Simulation summary

K3Na3Sb2AsH3 (R3) by HSE06 hybrid DFT (remark: doubtful: it includes the strain energy of another functional's geometry) → energy of mixing ΔE_mix (reference states: KNaSbH and KNaAsH, both in space group P3m1) 2.224 meV/atom